PBEsol run on YVN2 [R-3m] finished: density of states within about 0.2 eV of the Fermi energy = 0.493 states/eV per atom, average band velocity magnitude at EF = 2.946 10⁵ m/s, Voigt–Reuss–Hill shear modulus = 152.9 GPa, modulus of elasticity (Hill average) = 377.9 GPa, C11 = 404.7 GPa, C12 = 133.1 GPa
MS-PBEl run on orthorhombic Bi4SbY5 [Immm] finished: density of states within about 0.2 eV of the Fermi energy = 0.142 states/eV per atom
MS-B86bl run on Co4ZrTaSi4 [Cmmm] finished: density of states within about 0.2 eV of the Fermi energy = 0.400 states/eV per atom
vdW-DF-cx run on tetragonal AsTl [P4/nmm] (remark: doubtful) finished: density of states within about 0.2 eV of the Fermi energy = 0.400 states/eV per atom
LDA run on tetragonal Ag2Ti [P4/nmm] (remark: doubtful) finished: density of states within about 0.2 eV of the Fermi energy = 0.494 states/eV per atom
PBEsol run on orthorhombic AuGa [Pnma] finished: density of states within about 0.2 eV of the Fermi energy = 0.225 states/eV per atom
HSE06 run on cubic AlRh3 [Pm-3m] finished: density of states within about 0.2 eV of the Fermi energy = 0.540 states/eV per atom, average band velocity magnitude at EF = 5.118 10⁵ m/s
TPSS run on tetragonal ordered W0.5Mo0.5Pt2 [P4/mmm] finished: density of states within about 0.2 eV of the Fermi energy = 0.707 states/eV per atom